ZnNi4O8 (C2/m) | r2SCAN+U (remark: the magnetic order is undecided) | total magnetic moment per atom: 0.15 μB per atom